reaction GeO(g) → Ge(g) + O(g) by B2GP-PLYP-D3(BJ)//ωB97X-D3(BJ) (remark: not checked against measurements; an atom's spin-orbit lowering may be too small) => D_0 6.79 eV
unimolecular gas-phase decomposition of Ta(SiH3)F4 to TaF4 + SiH3 by PBE0-D3(BJ)//ωB97X-D3(BJ) (remark: not checked against measurements) => D_0 2.27 eV
gas-phase dissociation In(OiPr)2 → In(OiPr) + OiPr by r2SCAN-D4//ωB97X-D3(BJ) (remark: not checked against measurements) => D_0 1.35 eV
gas-phase dissociation Sb(OEt)3 → Sb(OEt)2 + OEt by r2SCAN-D4//ωB97X-D3(BJ) (remark: not checked against measurements; a structure keeps a stray imaginary mode) => D_0 3.04 eV
Ga(NH2)(g) dissociating to Ga(g) and NH2(g) by CCSD(T)//ωB97X-D3(BJ) (remark: not checked against measurements) => D_0 3.69 eV
unimolecular gas-phase decomposition of Ni(CO)3(PF3) to Ni(CO)2(PF3) + CO by B2GP-PLYP-D3(BJ)//ωB97X-D3(BJ) (remark: not checked against measurements) => D_0 1.78 eV
gas-phase dissociation SiF2(NEt2) → SiF2 + NEt2 by PBE0-D3(BJ)//ωB97X-D3(BJ) (remark: not checked against measurements) => D_0 2.08 eV
the gas-phase dissociation (CF3)2CO → CF3C(O)CF2 + F, parent molecule: hexafluoroacetone by r2SCAN-D4//ωB97X-D3(BJ) (remark: not checked against measurements) => D_0 4.49 eV
LuH3 → LuH2 + H (gas phase) by ωB97M-V//ωB97X-D3(BJ) (remark: not checked against measurements) => D_0 3.13 eV
gas-phase dissociation AlCl2(OiPr) → AlCl2 + OiPr by B2GP-PLYP-D3(BJ)//ωB97X-D3(BJ) (remark: not checked against measurements) => D_0 4.94 eV
the gas-phase dissociation InFCl2 → InCl2 + F by ωB97M-V//ωB97X-D3(BJ) (remark: not checked against measurements) => D_0 4.49 eV
the gas-phase dissociation Nb(vinyl)Cl4 → Nb(vinyl)Cl3 + Cl by B2GP-PLYP-D3(BJ)//ωB97X-D3(BJ) (remark: not checked against measurements) => D_0 3.22 eV
gas-phase dissociation RhMeCl → RhMe + Cl by CCSD(T)//ωB97X-D3(BJ) (remark: not checked against measurements; a ground state's spin is unsure) => D_0 3.31 eV
gas-phase dissociation SeEtCl → SeEt + Cl by r2SCAN-D4//ωB97X-D3(BJ) (remark: not checked against measurements) => D_0 2.70 eV
the gas-phase dissociation ZrCl3(O2CH) → ZrCl2(O2CH) + Cl by r2SCAN-D4//ωB97X-D3(BJ) (remark: not checked against measurements) => D_0 4.77 eV
the gas-phase dissociation MnBr(CO)2 → MnBr(CO) + CO by B2GP-PLYP-D3(BJ)//ωB97X-D3(BJ) (remark: not checked against measurements; spin-contaminated) => D_0 0.71 eV
gas-phase dissociation CH3C≡CH → CH3CC + H, parent molecule: propyne by CCSD(T)//ωB97X-D3(BJ) (remark: not checked against measurements) => D_0 5.70 eV
the gas-phase dissociation SiF2(NiPr2) → SiF(NiPr2) + F by B2GP-PLYP-D3(BJ)//ωB97X-D3(BJ) (remark: not checked against measurements) => D_0 4.50 eV
the gas-phase dissociation CF3CF=CHF → CF3CFCF + H, parent molecule: (Z)-1,2,3,3,3-pentafluoropropene by B2GP-PLYP-D3(BJ)//ωB97X-D3(BJ) (remark: not checked against measurements) => D_0 4.92 eV
the gas-phase dissociation CdI → Cd + I by PBE0-D3(BJ)//ωB97X-D3(BJ) (remark: not checked against measurements) => D_0 1.14 eV
gas-phase dissociation IrCp(NCMe) → Ir(NCMe) + Cp, NCMe: acetonitrile by B2GP-PLYP-D3(BJ)//ωB97X-D3(BJ) (remark: not checked against measurements) => D_0 3.64 eV
AsOCl → AsCl + O (gas phase) by PBE0-D3(BJ)//ωB97X-D3(BJ) (remark: not checked against measurements) => D_0 4.98 eV
reaction PdS(g) → Pd(g) + S(g) by PBE0-D3(BJ)//ωB97X-D3(BJ) (remark: not checked against measurements) => D_0 2.75 eV
CH2FCH2F → CH2FCH2 + F (gas phase), parent molecule: 1,2-difluoroethane by r2SCAN-D4//ωB97X-D3(BJ) (remark: not checked against measurements) => D_0 4.59 eV
gas-phase dissociation In(iPr-fmd)2 → In(iPr-fmd) + iPr-fmd, iPr-fmd: N,N'-diisopropylformamidinato by B2GP-PLYP-D3(BJ)//ωB97X-D3(BJ) (remark: not checked against measurements) => D_0 1.64 eV
the gas-phase dissociation SiH(OEt)3 → SiH(OEt)2 + OEt by PBE0-D3(BJ)//ωB97X-D3(BJ) (remark: not checked against measurements; a structure keeps a stray imaginary mode) => D_0 4.89 eV
unimolecular gas-phase decomposition of MoF2(NH2) to MoF2 + NH2 by PBE0-D3(BJ)//ωB97X-D3(BJ) (remark: not checked against measurements) => D_0 3.70 eV
AlCl2(OCH2CF3) → AlCl(OCH2CF3) + Cl (gas phase) by r2SCAN-D4//ωB97X-D3(BJ) (remark: not checked against measurements) => D_0 5.05 eV
the gas-phase dissociation nOctSH → CH3CH2CH2CH2CH2CH2CH2CH2S + H, parent molecule: 1-octanethiol by B2GP-PLYP-D3(BJ)//ωB97X-D3(BJ) (remark: not checked against measurements) => D_0 3.55 eV
gas-phase dissociation SiH2(NEt2) → SiH(NEt2) + H by r2SCAN-D4//ωB97X-D3(BJ) (remark: not checked against measurements) => D_0 2.35 eV
the gas-phase dissociation AlCl2(NEtMe) → AlCl(NEtMe) + Cl by B2GP-PLYP-D3(BJ)//ωB97X-D3(BJ) (remark: not checked against measurements) => D_0 5.06 eV
WCl2 → WCl + Cl (gas phase) by PBE0-D3(BJ)//ωB97X-D3(BJ) (remark: not checked against measurements; a ground state's spin is unsure) => D_0 4.49 eV